Compound, Case, Theory, Remark, Result
pristine α-Al2O3(0001), "surface Al atom (bonded to 3 O, and to N of the adsorbate; 0.4 Å above the adsorbate-free surface's top heavy atom) beside intact adsorbed SiMe3(NMe2), 0.73 nm⁻² coverage", PBEsol ΔSCF on r²SCAN+rVV10 geometries, "its lab check passed, but had no case like this; its calibration, in a metal, may not carry over", "Al 2p3/2 BE (vs. E_vac of the adsorbate-free surface, one-point calibration to experiment) 78.04 eV"
clean AlN(10-10) slab, "surface Al atom (bonded to 3 N, and to C of the adsorbate; 0.1 Å above the adsorbate-free surface's top heavy atom) beside intact adsorbed AlMe3, 1.08 nm⁻² coverage", HSE06 ΔSCF on r²SCAN+rVV10 geometries, "its lab check passed, but had no case like this; its calibration, in a metal, may not carry over; at best metastable, as a reacted form is lower", "Al 2p3/2 BE (vs. E_vac of the adsorbate-free surface, one-point calibration to experiment) 77.98 eV"
bare RuAl(110), "surface Al atom (bonded to 6 Ru and 3 Al, and to O of the adsorbate; level with the adsorbate-free surface's top heavy atom) beside reacted N2O (split into N2 (on Ru) and O (on Al and Ru)), coverage 1.00 per nm²", r²SCAN ΔSCF on r²SCAN+rVV10 geometries, "its lab check passed, but had no case like this; its calibration, in a metal, may not carry over; other products may be lower", "Al 2p3/2 core-level binding energy (CLBE, Fermi-level reference, aligned to one measured peak) 72.06 eV"
clean NiAl(110) slab, "surface Al atom (bonded to 6 Ni and 3 Al, and to O of the adsorbate; 0.2 Å above the adsorbate-free surface's top heavy atom; one of 2 alike) beside intact adsorbed Si(OEt)4, 1.08 nm⁻² coverage", PBEsol ΔSCF on r²SCAN+rVV10 geometries, "its lab check passed, but had no case like this; partly dissociated, with a bond stretched by over 18%; its calibration, in a metal, may not carry over", "Al 2p3/2 core-level binding energy (CLBE, Fermi-level reference, aligned to one measured peak) 72.80 eV"